{"compound": "monoclinic hafnia", "space_group": "P2_1/c", "system": "Ba_Hf-H_i pair, charge 0, spin 1/2, about C1 symmetry, nucleus: Hf with 7 O at 1.98 to 2.35 Å, 2.28 Å from the atom with the most spin", "method": "PBEsol on HSE06 geometries", "remark": "this charge is never the stable one; the isotropic part lacks core polarization", "isotropic ¹⁷⁷Hf hyperfine coupling a [MHz]": -15.5, "axial ¹⁷⁷Hf hyperfine coupling b (A∥ = a + 2b) [MHz]": -0.40}